First-principles data

r2SCAN gives Sb substituting for Hf in rock-salt HfN [Fm-3m] (1 in 27) a substitutional energy of 7.70 eV.
r2SCAN gives Ni incorporated on the Co sublattice in cubic ZrCo$_2$Zn [Fm$\bar{3}$m] (1 in 16) a substitutional energy of -0.27 eV.
SevenNet-0 (machine-learned potential) gives Ga incorporated on the Zn sublattice (site 1 of 3) in orthorhombic HgZn$_2$O$_3$ [Fdd2] (1 in 8) a substitutional energy of -1.09 eV.
r2SCAN+SOC predicts that Pb incorporated on the Al sublattice (next to 8 Al and 6 Mo) in tetragonal Mo$_4$Al$_3$ [I4/mmm] (1 in 15) (remark: doubtful: it includes the strain energy of another functional's geometry) has a substitutional energy of 2.09 eV.
SevenNet-l3i5 (machine-learned potential) predicts that Ti incorporated on the Nb sublattice (site 1 of 6) in orthorhombic Nb$_4$AsP$_3$ [Pmm2] (1 in 16) has a substitutional energy of -0.24 eV.
WC gives Ga incorporated on the Al sublattice in hexagonal Ti$_2$Cu$_3$Al [P6$_3$/mmc] (1 in 6) (remark: doubtful: it includes the strain energy of another functional's geometry) a substitutional energy of 0.01 eV.
optB88-vdW predicts that Se incorporated on the C sublattice in Ti$_2$GaC MAX phase (1 in 8) (remark: doubtful: it includes the strain energy of another functional's geometry) has a substitutional energy of 2.17 eV.
r2SCAN gives Si incorporated on the B sublattice (next to 4 As) in rhombohedral B$_4$PAs$_2$Sb [R3m] (1 in 16) a substitutional energy of 1.88 eV.
PET-OMat-S (machine-learned potential) predicts that Pt substituting for Ir (12-fold site) in Y2HfIr3 [P4/mmm] (1 in 27) has a substitutional energy of -0.69 eV.
r2SCAN gives N substituting for Se (site 1 of 6) in MgCd2Se3 [P1] (1 in 12) a substitutional energy of 3.80 eV.
r2SCAN+D3(BJ) predicts that Zr incorporated on the In sublattice in tetragonal ZnInAlTe$_4$ [I$\bar{4}$] (1 in 5) (remark: doubtful: it includes the strain energy of another functional's geometry) has a substitutional energy of 0.17 eV.
HSE06 predicts that P incorporated on the N sublattice (site 5 of 8) in triclinic ZnN$_6$ [P1] (1 in 24) has a substitutional energy of 0.62 eV.
r2SCAN gives O incorporated on the F sublattice in tetragonal RaFAt [P4/nmm] (1 in 8) a substitutional energy of 3.86 eV.
PET-OMat-S (machine-learned potential) predicts that Cl substituting for S (next to 2 Ac, 1 La and 3 Rb) in Rb2AcLaS4 [P2/m] (1 in 16) has a substitutional energy of -0.43 eV.
r2SCAN predicts that Cl incorporated on the Se sublattice (site 1 of 2) in monoclinic SrCa$_5$Se$_6$ [C2/m] (1 in 18) (remark: doubtful) has a substitutional energy of 0.68 eV.
BEEF-vdW gives Ga incorporated on the Zn sublattice in monoclinic La$_3$Pd$_4$Zn$_4$ [C2/m] (1 in 12) (remark: doubtful: it includes the strain energy of another functional's geometry) a substitutional energy of -0.33 eV.
r2SCAN+D3(BJ)-ATM gives Cd incorporated on the Ga sublattice (site 4 of 5) in monoclinic Ga$_5$AlNP$_5$ [Pm] (1 in 10) a substitutional energy of 1.75 eV.
r2SCAN predicts that Fe incorporated on the Co sublattice (site 3 of 3) in tetragonal RuCoAl$_2$ [P4mm] (1 in 12) has a substitutional energy of 0.85 eV.
MACE-MPA-0 (machine-learned potential) gives Ga incorporated on the Zr sublattice in monoclinic Hf$_2$Zr$_2$VS$_{10}$ [C2/m] (1 in 4) (remark: doubtful: it includes the strain energy of another functional's geometry) a substitutional energy of 3.78 eV.
rev-vdW-DF2 predicts that Sb substituting for Se (site 2 of 2) in NbSe2 [P63/mmc] (1 in 32) (remark: doubtful: it includes the strain energy of another functional's geometry) has a substitutional energy of 1.90 eV.
PBEsol gives Re incorporated on the Ta sublattice in orthorhombic TaVO$_5$ [Pnma] (1 in 4) (remark: doubtful) a substitutional energy of 5.03 eV.
vdW-DF2 gives Ga substituting for Ir in Nb3Ir [Pm-3n] (1 in 8) (remark: doubtful: it includes the strain energy of another functional's geometry) a substitutional energy of 1.35 eV.
r2SCAN gives Ti incorporated on the Zr sublattice (14-fold site) in tetragonal Zr$_3$Pt$_5$ [P4/mmm] (1 in 12) a substitutional energy of 0.49 eV.
r2SCAN-L gives Bi incorporated on the Se sublattice in cubic MgCd$_3$Se$_4$ [P$\bar{4}$3m] (1 in 16) (remark: doubtful: it includes the strain energy of another functional's geometry) a substitutional energy of 3.09 eV.
PBEsol gives S incorporated on the C sublattice (next to 6 W) in trigonal Ti$_2$W$_3$C$_2$N$_3$ [P3m1] (1 in 8) a substitutional energy of 2.37 eV.
LDA gives P substituting for S (site 4 of 6) in ZrSn3S6Se2 [P3m1] (1 in 18) (remark: doubtful: it includes the strain energy of another functional's geometry) a substitutional energy of 2.25 eV.
HSE06 gives S incorporated on the O sublattice (site 2 of 3) in Sr$_2$MnGe$_2$O$_7$ melilite (1 in 28) (remark: doubtful: it includes the strain energy of another functional's geometry) a substitutional energy of 1.96 eV.
GAM gives W incorporated on the Mo sublattice in cubic NbMoCr$_4$ [F$\bar{4}$3m] (1 in 4) a substitutional energy of -0.13 eV.
r2SCAN gives Na incorporated on the Al sublattice in cubic WAl$_{12}$ [Im$\bar{3}$] (1 in 24) a substitutional energy of 1.73 eV.
PET-MAD-S 1.6 (machine-learned potential) predicts that Sn incorporated on the Al sublattice (site 3 of 5) in tetragonal Ba$_2$Al$_7$Ge [P$\bar{4}$m2] (1 in 28) has a substitutional energy of -0.19 eV.
r2SCAN predicts that N incorporated on the O sublattice in monoclinic molybdenum trichloride oxide [C2] (1 in 6) (remark: doubtful: it includes the strain energy of another functional's geometry) has a substitutional energy of 2.83 eV.
PET-MAD-S 1.6 (machine-learned potential) predicts that W incorporated on the vanadium sublattice in hexagonal trivanadium tetrasulfide [P6$_3$/m] (1 in 12) has a substitutional energy of 1.32 eV.